lithium nickel manganese oxide Li5Ni3Mn2O10 in P-1 | r²SCAN+U | net magnetization 0.05 μB per atom
NaVO2 in R-3m | r²SCAN+U | theoretical E_gap 1.03 eV